Computed values

compound  space group  method  result
ZrH  Pm-3  r2SCAN  ΔE_f -0.42 eV atom⁻¹
SrAlSiH  P3m1  diffusion Monte Carlo on cohesion (with LDA's fixed nodes)  DMC atomization energy per atom 3.52 eV atom⁻¹